rev-vdW-DF2 gives HfSe2 (P63/mmc) a mean atomic volume of 25.3 Å^3/atom.
DFT (PBE) gives YInN2 (R-3m) an electron effective mass m* of 0.17 m_e.
DFT (r2SCAN) gives L12 FePd3 (Pm-3m) a DOS within ~0.2 eV of EF of 0.601 states/eV per atom, an average electron speed at the Fermi level of 3.655 10⁵ m/s, a spin polarization around the Fermi energy of -50.77 % and a highest spin magnetic moment among all atomic sites of 3.512 Bohr magnetons. In experiments on FePd3 (Pm-3m), the ordered moment is 2.73 μB (AuCu3 type, for Fe, literature value, atomic order possibly incomplete).
PBE+U predicts that Rb2FeAs2O7 (Cc) has an a-axis lattice constant of 7.424 Å, a lattice parameter b of 13.85 Å, a length of lattice vector c of 10.29 Å and a lattice parameter β (conventional cell) of 110.0 deg.